* reaction Mo((CH3)3CN)2(CH3NCH2)(N(CH3)2)* → Mo((CH3)3CN)2(N(CH3)2)* + CH3NCH2* on Mo/Si-terminated tetragonal MoSi2(110): harmonic transition-state theory on r2SCAN+rVV10//rev-vdW-DF2 (remark: the same calculation in rev-vdW-DF2 missed its lab check on barriers; the barrier may be too low, as DFT didn't follow the whole path) log10 of the forward rate constant in s⁻¹ at 200 °C 9.0, log10 of the forward rate constant in s⁻¹ at 300 °C 9.7, log10 of the forward rate constant in s⁻¹ at 400 °C 10.2, base-10 logarithm of the per-site reverse rate constant in s⁻¹ at 300 °C and unit coverages -4.8